Formula; System; Functional; Remark; Result
amorphous In-Ga-Zn-O (In:Ga:Zn = 1:3:2); "O atom (bonded to 2 Ga and 1 Zn; 2.86 Å from the defect) at interstitial H (charge -1; as a hydroxyl; nearest metals Ga at 2.3 Å, Zn at 2.5 Å, Ga at 2.8 Å, Zn at 2.8 Å and Ga at 2.9 Å)"; LAK on r2SCAN geometries; "such values missed their lab check; a learned potential made the glass; metals trap two of the electrons, and in HSE06 such forms are almost never as stable as charge +1"; oxygen-17 quadrupolar coupling C_Q 4.58 MHz
amorphous InGaZnO4 (cooled at 3 K/ps); "O atom (bonded to 2 In and 1 Ga; 3.97 Å from the defect) at interstitial H (charge +1; as a hydroxyl; nearest metals Zn at 2.4 Å, Zn at 2.5 Å, In at 2.7 Å, Ga at 2.7 Å and Zn at 2.8 Å)"; r2SCAN; "such values missed their lab check; a learned potential made the glass; includes a lasting rearrangement of the glass"; "oxygen-17 quadrupolar coupling C_Q 5.27 MHz; EFG asymmetry parameter η 0.53"